## trigonal Pt$_{2}$RhMg$_{3}$ [P$\bar{3}$m1]
r2SCAN+SOC results
near-Fermi-level density of states (DOS, window half-width ≈ 0.4 eV): 0.234 states/eV per atom